Formula; Symmetry; Case; Method; Remark; Result; observed
GeSiTiZr; No. 47; +1% [001] uniaxial strain; PBE; -; "average DOS within approximately ±0.2 eV of the Fermi level 0.539 states/eV per atom; mean Fermi speed 3.487 10⁵ m/s; strain-induced change in total energy 0.377 meV per atom; axial stress under uniaxial loading (tensile positive) 0.657 GPa"; -
B1 AgF; -; -; PBE+SOC; doubtful; average DOS within approximately ±0.2 eV of the Fermi level 0.184 states/eV per atom; -
AgAlOSe; No. 160; -; PBE+D3; -; "average DOS within approximately ±0.2 eV of the Fermi level 0.297 states/eV per atom; mean Fermi speed 8.024 10⁵ m/s"; -
ZrGe2; Cmcm; +1.2% uniaxial strain along [100]; PBE; -; average DOS within approximately ±0.2 eV of the Fermi level 0.258 states/eV per atom; -
MoN4TiZr2; No. 119; +2% (001) biaxial strain, out-of-plane dimension fixed; r²SCAN; -; "average DOS within approximately ±0.2 eV of the Fermi level 0.574 states/eV per atom; strain-induced change in total energy 17.92 meV per atom; mean biaxial stress (tension positive) 12.32 GPa"; -
α-Zr; P63/mmc; +1% uniaxial strain along [0001]; r²SCAN; -; "average DOS within approximately ±0.2 eV of the Fermi level 0.860 states/eV per atom; mean Fermi speed 3.361 10⁵ m/s; strain-induced change in total energy 0.938 meV per atom; axial stress under uniaxial loading (tensile positive) 1.257 GPa"; -
Ge3PtSiTi3; No. 6; same cell size and shape as PtNi3SiGe3; SCAN; -; average DOS within approximately ±0.2 eV of the Fermi level 0.640 states/eV per atom; -
Cu3GaNi3Ta; No. 47; external pressure of 8 GPa; PBEsol; -; average DOS within approximately ±0.2 eV of the Fermi level 0.929 states/eV per atom; -
T′-Pr2CuO4; I4/mmm; +2.4% biaxial strain in the (001) plane, other dimensions held; r²SCAN; -; "average DOS within approximately ±0.2 eV of the Fermi level 0.460 states/eV per atom; spin polarization ratio near the Fermi energy 82.79 %; highest spin moment of any atom 1.723 Bohr magnetons"; unstrained Pr2CuO4 (I4/mmm): ordered moment 0.4 μB (for Cu, neutron scattering)
full-Heusler MnNi2Sn; -; -; PBE; -; "average DOS within approximately ±0.2 eV of the Fermi level 0.655 states/eV per atom; mean Fermi speed 4.509 10⁵ m/s; spin polarization ratio near the Fermi energy -27.31 %; highest spin moment of any atom 3.566 Bohr magnetons"; -
Ca2CdSnS4; P4/mmm; on the lattice of Ca2CdZnS4; LDA; -; average DOS within approximately ±0.2 eV of the Fermi level 0.086 states/eV per atom; -
AuAlO2; P4/mmm; -; PBE+D3(BJ); -; "average DOS within approximately ±0.2 eV of the Fermi level 0.306 states/eV per atom; mean Fermi speed 2.171 10⁵ m/s"; -
Bi2CdHf; No. 166; same cell size and shape as CdTiBi2; PBE; -; "average DOS within approximately ±0.2 eV of the Fermi level 0.606 states/eV per atom; mean Fermi speed 6.416 10⁵ m/s"; -
simple cubic Si; -; external pressure of 2.5 GPa; PBE; -; "average DOS within approximately ±0.2 eV of the Fermi level 0.423 states/eV per atom; mean Fermi speed 13.14 10⁵ m/s"; -
AlBi2O6Ti; No. 146; -; PBEsol; -; average DOS within approximately ±0.2 eV of the Fermi level 0.328 states/eV per atom; -
N5NbZr4; No. 71; -; PBEsol; -; average DOS within approximately ±0.2 eV of the Fermi level 0.359 states/eV per atom; -
SSe3WZr; No. 156; -; PBE+D3(BJ); doubtful; average DOS within approximately ±0.2 eV of the Fermi level 0.236 states/eV per atom; -
Co2NiPt; No. 99; -; WC; -; "average DOS within approximately ±0.2 eV of the Fermi level 1.113 states/eV per atom; mean Fermi speed 2.295 10⁵ m/s; spin polarization ratio near the Fermi energy -73.04 %; highest spin moment of any atom 1.878 Bohr magnetons"; -
ordered CuS0.5Se0.5; No. 187; -; AM05; -; "average DOS within approximately ±0.2 eV of the Fermi level 0.682 states/eV per atom; mean Fermi speed 4.658 10⁵ m/s"; -
BMn3N3; No. 123; -; PBEsol; -; "average DOS within approximately ±0.2 eV of the Fermi level 0.639 states/eV per atom; spin polarization ratio near the Fermi energy -11.15 %; highest spin moment of any atom 2.788 Bohr magnetons"; -
hcp Pb; No. 194; -; PBEsol; -; "average DOS within approximately ±0.2 eV of the Fermi level 0.562 states/eV per atom; GH 10.99 GPa; Hill Young's modulus EH 30.56 GPa; elastic tensor component C11 68.31 GPa; elastic tensor component C12 42.75 GPa; elastic tensor component C13 34.36 GPa"; Pb (Fm-3m): shear modulus 5.4 GPa (polycrystal, rolled), Young's modulus 16 GPa
Fe2Mn2Ni3Pt; No. 38; -; PBE; -; "average DOS within approximately ±0.2 eV of the Fermi level 0.918 states/eV per atom; spin polarization ratio near the Fermi energy -26.26 %; highest spin moment of any atom 3.067 Bohr magnetons"; -
O2RuS2Sr2; No. 44; +2% equibiaxial strain in (001); rSCAN; doubtful: the average over energy may be far from the value at the Fermi level itself, and can even change the other way; average DOS within approximately ±0.2 eV of the Fermi level 0.547 states/eV per atom; -
Ag3Li; No. 139; +0.5% equibiaxial strain in (001); revPBE+D3(BJ); -; "average DOS within approximately ±0.2 eV of the Fermi level 0.289 states/eV per atom; mean Fermi speed 10.87 10⁵ m/s"; -
AlNi6Pd; No. 123; -; PBEsol; -; "average DOS within approximately ±0.2 eV of the Fermi level 1.291 states/eV per atom; spin polarization ratio near the Fermi energy -58.02 %; highest spin moment of any atom 0.502 Bohr magnetons"; -
F6LiPt; No. 148; +1.5% equibiaxial strain in (0001); PBE; -; "average DOS within approximately ±0.2 eV of the Fermi level 0.985 states/eV per atom; strain-induced change in total energy 0.732 meV per atom; mean biaxial stress (tension positive) 0.483 GPa"; -
PtS4Ta; No. 12; -; PBE+D3(BJ); -; average DOS within approximately ±0.2 eV of the Fermi level 0.550 states/eV per atom; -
NiPd; No. 164; -1% [11-20] uniaxial strain; PBE; -; "average DOS within approximately ±0.2 eV of the Fermi level 1.672 states/eV per atom; spin polarization ratio near the Fermi energy -57.75 %; highest spin moment of any atom 0.760 Bohr magnetons; strain-induced change in total energy 0.787 meV per atom; axial stress under uniaxial loading (tensile positive) -1.976 GPa"; -
CuH2InO2; No. 115; external pressure of 8 GPa; PBE; -; average DOS within approximately ±0.2 eV of the Fermi level 0.092 states/eV per atom; -
L21 MnNi2Si; -; -; PBEsol; -; "average DOS within approximately ±0.2 eV of the Fermi level 0.676 states/eV per atom; mean Fermi speed 3.962 10⁵ m/s; spin polarization ratio near the Fermi energy -30.84 %; highest spin moment of any atom 3.138 Bohr magnetons"; -
AuF; No. 225; -; LDA; -; "average DOS within approximately ±0.2 eV of the Fermi level 0.791 states/eV per atom; mean Fermi speed 2.748 10⁵ m/s"; -
ordered Mg0.5Zn0.5Se; No. 123; +4.5% shear, axes [110] and [001]; WC; doubtful; average DOS within approximately ±0.2 eV of the Fermi level 0.148 states/eV per atom; -